| Crystal | System | Method | Remark | Result |
|---|---|---|---|---|
| amorphous Si3N4 with 4.3 NH2 and 4.3 NH per nm² | N atom (bonded to 3 H, and to Si of the surface; donating an H bond to N) of intact adsorbed NH3, coverage 0.86 per nm² | r2SCAN+rVV10 | one small patch, and a learned potential made the glass; the surface is metastable, as it has a lower form | shortest N–H bond 1.01 Å; length of the longest nitrogen–hydrogen bond 1.02 Å; length of the N-Si bond to the substrate 2.05 Å; r(H···N) as hydrogen-bond donor 2.02 Å; vertical position with respect to the top non-H surface atom prior to adsorption -0.1 Å |
| α-cristobalite SiO2(101) surface with 4.9 single silanol groups per nm² | N atom (in C4H12N, which has no bond to the surface; bonded to 2 H and 2 C; donating 2 H bonds to O) of reacted HNEt2 (turned into C4H12N (with H from the slab, with no bond to the surface)), areal coverage of 0.61 per square nanometer | r2SCAN+rVV10 | other products may be lower | shortest N–H bond 1.03 Å; length of the longest nitrogen–hydrogen bond 1.12 Å; shortest N–C bond 1.48 Å; length of the longest nitrogen–carbon bond 1.49 Å; shortest donated H-bond distance d(H···O) 1.45 Å; vertical position with respect to the top non-H surface atom prior to adsorption 1.3 Å |
| bare monoclinic HfO2(-111) | N atom (bonded to 2 H and C, and to Hf of the surface; donating an H bond to O) of intact adsorbed aniline, coverage 0.76 per nm² | r2SCAN+rVV10 | - | shortest N–H bond 1.02 Å; length of the longest nitrogen–hydrogen bond 1.03 Å; internuclear distance of the nitrogen-carbon bond 1.44 Å; length of the N-Hf bond to the substrate 2.44 Å; r(H···O) as hydrogen-bond donor 2.16 Å; vertical position with respect to the top non-H surface atom prior to adsorption 1.1 Å |